Simulation summary

[HSEsol] triclinic Ni10SeS7 in #1: DOS near E_F (about ±0.4 eV) = 0.346 states/eV per atom
[r²SCAN] orthorhombic Nb2RuIrO8 in #44, +1% biaxial strain in the (001) plane: atomic volume = 11.4 Å³ per atom